First-principles data

r²SCAN run on Si5As3H3 (space group P6_3) finished: average volume per atom = 22.6 Å3/atom
r2SCAN, with independent particles run on W2Nb (space group I4/mmm) finished: k_film(365 nm) = 3.00, optical constant n of the film at a wavelength of 365 nm = 2.93
r2SCAN+rVV10 run on HgTe (space group Pnnm) finished: formation energy per atom = -0.15 eV per atom; vs experimental value: HgTe (F-43m): formation enthalpy -0.176 eV/atom (298 K)
r²SCAN run on VNbTi6CN7 (space group R3m) finished: net spin moment = 0.00 Bohr magnetons per atom
r²SCAN run on Ba6Ru2NH12F (space group P4/mnc) finished: rigidity modulus = 27 GPa, modulus of elasticity = 69 GPa
r²SCAN run on BeWO9P2 (space group P2/c), temperature: 300 finished: κ_ph ∥ c (300 K, BTE, r2SCAN) = 10.67 W/mK
r²SCAN run on In4Cd9Na (space group I4/mcm) finished: calculated band gap = 0.00 eV
r2SCAN+D4 run on Li2S (space group P6_3/mmc) finished: rigidity modulus = 26 GPa, modulus of elasticity = 65 GPa
r2SCAN+rVV10 run on Nb2Ti (space group P-3m1), (01-11) slab finished: surface energy γ = 2.40 J/m2
r²SCAN run on CaZr2Ge2O12B2 (space group R-3) finished: rigidity modulus = 78 GPa, modulus of elasticity = 202 GPa
r²SCAN run on InGa2Sb3 (space group Cc) finished: r2SCAN electron-phonon coupling constant λ at a doping of 0.1 holes per atom = 0.32, logarithmic average frequency of the Eliashberg function α²F(ω) from r2SCAN with 0.1 doped holes per atom = 11.2 meV, superconducting critical temperature T_c at a hole doping of 0.1 per atom (anisotropic theory, r2SCAN) = 0.0 K, r2SCAN T_c for p-type doping of 0.1 holes per atom = 0.0 K
r2SCAN with the gap of HSE06, with independent particles run on NbGaO4 (space group I4_1md) finished: k_film(193 nm) = 1.56, optical constant n of the film at a wavelength of 193 nm = 2.32